Compound  Symmetry  Method  Absorption of a small sphere in water (400 to 700 nm) [μm²/μm³]  Absorption of a small sphere in water (700 to 1350 nm) [μm²/μm³]
orthorhombic TaFeIrPt  Pmmm, orthorhombic  r2SCAN meta-GGA  7.2  2.9
tetragonal Hf4RhZn3  P4/mmm, tetragonal  r2SCAN meta-GGA  15  4.4
hexagonal HfPdSi  P-62m, hexagonal  r2SCAN meta-GGA  13  5.0
orthorhombic Ti4BC2  Cmcm, orthorhombic  r2SCAN meta-GGA  13  5.8
BaAuSb  I41md  r2SCAN+rVV10  16  2.3
rhombohedral Ni3InSnSe2  R-3m, rhombohedral  r2SCAN meta-GGA  15  5.8
YbCmO4  R-3m  r2SCAN meta-GGA  20  17
tetragonal Ir2MoSi  P4/mmm, tetragonal  r2SCAN meta-GGA  7.7  4.0